Calculated properties

DFT-r2SCAN predicts that Rb₂Pb₂O₃ (I2₁3) has a volume per atom of 24.1 Å3/atom.
DFT-r2SCAN gives Re₂C (P6₃/mmc) a volume per atom of 11.5 Å3/atom.
DFT-r2SCAN gives Zr3WN6 (Iba2) a volume per atom of 12.7 Å3/atom.
r2SCAN+rVV10 gives In₂GeTe (P4̄m2) a volume per atom of 32.2 Å3/atom.